Calculated properties

| crystal | case | method | remark | result |
|---|---|---|---|---|
| amorphous tantalum titanium germanium oxide (Ta0.44Ti0.39Ge0.17O2.22) | - | r²SCAN | a learned potential made the glass | dielectric constant κ (static) 17.785 |
| amorphous C43H32Si15B10 at 2.327 g/cm³ | - | r2SCAN+rVV10 | a learned potential made the glass | Cahill-Pohl lower limit to the thermal conductivity at 300 K 1.8 W/(m·K); Cahill–Pohl κ_min in the high-temperature limit 3.1 W/(m·K); longitudinal speed of sound 10.1 km s⁻¹; transverse elastic wave velocity 5.78 km s⁻¹ |
| amorphous aluminum hafnium zirconium lanthanum oxide (Al0.75Hf0.1Zr0.1La0.05O1.6) | - | r2SCAN+rVV10 | a learned potential made the glass; this method failed its lab check; its conductivities tend to be low | thermal conductivity (Allen-Feldman, 100 K) 0.434 W/(m·K); thermal conductivity (Allen-Feldman, 150 K) 0.671 W/(m·K); thermal conductivity (Allen-Feldman, 200 K) 0.856 W/(m·K); thermal conductivity (Allen-Feldman, 250 K) 0.994 W/(m·K); thermal conductivity (Allen-Feldman, 400 K) 1.23 W/(m·K); thermal conductivity (Allen-Feldman, 500 K) 1.30 W/(m·K) |
| amorphous Si20.1Y9.1Zr8.7O43.4N18.6 | - | r2SCAN+rVV10 | a learned potential made the glass | electronic dielectric constant εel 3.86; static dielectric constant κ 13.1 |
| amorphous La2Si2O7 | H on O's site, mean over sites, Fermi level at the valence band's top, against H2 molecules and O2 molecules | r²SCAN | the same calculation in HSE06 failed its lab check; a learned potential made the glass | ΔHf of the defect, charge state +1 2.09 eV; ΔHf of the defect, charge state 0 6.28 eV; ΔHf of the defect, charge state -1 9.55 eV |
| amorphous silicon potassium phosphorus oxide (Si0.57K0.3P0.13O1.615) | - | r2SCAN+rVV10 | a learned potential made the glass; this method failed its lab check; its conductivities tend to be low | thermal conductivity (Allen-Feldman, 600 K) 0.698 W/(m·K) |
| amorphous (Ti0.35Zr0.06Te0.59)O2 | - | r2SCAN+rVV10 | a learned potential made the glass; this method failed its lab check; its conductivities tend to be low | thermal conductivity (Allen-Feldman, 100 K) 0.346 W/(m·K); thermal conductivity (Allen-Feldman, 150 K) 0.467 W/(m·K); thermal conductivity (Allen-Feldman, 200 K) 0.555 W/(m·K); thermal conductivity (Allen-Feldman, 250 K) 0.618 W/(m·K); thermal conductivity (Allen-Feldman, 400 K) 0.723 W/(m·K); thermal conductivity (Allen-Feldman, 500 K) 0.756 W/(m·K) |
| amorphous IGZO (Zn:Ga:In = 38:37:25) | - | r²SCAN | a learned potential made the glass | dielectric constant κ (static) 13.189 |